TlAuCl4 in C2/c; r²SCAN+rVV10; formation energy -0.79 eV per atom
CaAuN in F-43m, no. 216; r2SCAN meta-GGA; formation energy -0.10 eV per atom